DFT results

Compound & Symmetry & Case & Method & Remark & C44 [GPa] & Hill-averaged Poisson ratio & Polycrystalline longitudinal sound velocity [km s⁻¹] & Polycrystalline shear wave velocity [km s⁻¹] & θ_D from the mean sound velocity [K] & lab value \\
\hline
gallium(III) phosphide (GaP) & P63mc, #186 & fixed InP cell & PBE & doubtful & 29.68 & -0.044 & 4.416 & 3.187 & 344.1 & unstrained GaP (F-43m): Poisson's ratio 0.31 (single crystal), longitudinal speed of sound 6.32 km/s (298 K), transverse speed of sound 3.75 km/s; unstrained GaP (cubic, F-43m): Debye temperature 460 K \\